Computed values

Calculations on Ca2CdSi [Fm-3m] with DFT (PBEsol) yield an electrical resistivity at 300 K of 35.2 uOhm cm.

Calculations on Mg3AuCu2 [P-3m1] with DFT (r2SCAN) yield an electrical resistivity at 300 K of 5.4 uOhm cm.